Calculated properties

At the GGA-PBEsol level, CoMoPt2 [Pmm2] (spins 90° spiral) shows a density of states within about 0.4 eV of the Fermi level of 1.034 states/eV per atom, a largest spin moment on one atom of 1.664 μB and an energy relative to the parallel start of 20.19 meV per Co atom.

According to rVV10, FeHHf [Pmma] has a lowest optical phonon at the zone centre (negative if imaginary) of 98.26 cm⁻¹.

At the PET-MAD-S 1.6 (machine-learned potential) level, CsCuF6 [R-3] (remark: without LO-TO splitting) shows a highest zone-center phonon frequency of 674 cm⁻¹.

According to LDA+U, O4TiZr [I41md] (at 12 GPa) has a hole mass (harmonic mean over directions) of 1.861 m_e.

According to HSE, HLi2PS4 [P1] (-1% uniaxial strain along [100]) has a volume of 19 Å³ per atom.

At the GGA-PBEsol level, Mo3W4 [R-3m] (+2.4% biaxial strain in the (0001) plane) shows a density of states within about 0.2 eV of the Fermi level of 0.518 states/eV per atom, an energy relative to the unstrained cell of 27.64 meV/atom and a mean in-plane stress, positive in tension of 11.57 GPa.

According to PET-OMat-S (machine-learned potential), HgInPS [R3m] has a shear modulus (Hill average) of 24.23 GPa, a Young's modulus (Hill average) of 62.96 GPa, an elastic constant C11 of 86.26 GPa, an elastic constant C12 of 32.32 GPa, an elastic constant C13 of 32.34 GPa and an elastic constant C33 of 105.1 GPa.

According to GGA-PBEsol, Co2FePd [P4/mmm] has a volume of 12 Å³ per atom.

According to rVV10, C10H7Cl2NO3S [P-1] has a volume of 12 Å³ per atom.

According to HSE, Al2As3In [Cmc21] has a calculated smallest direct gap of 2.003 eV.

At the GGA-PBEsol level, CrPd3Au [C2/c] (spins ferromagnetic) shows a density of states within about 0.2 eV of the Fermi level of 1.196 states/eV per atom, a spin polarisation near the Fermi level of 57.64 % and a largest spin moment on one atom of 3.054 μB.

According to r²SCAN, GeLa2Sn2 [Cmcm] has a density of 6.632 g/cm³, a mean distance to the nearest neighbour of 3.027 Å, a lattice constant a of 4.253 Å, a lattice constant b of 30.04 Å, a lattice constant c of 4.607 Å and a mean distance from the Sn site to its 3 nearest neighbours of 2.890 Å.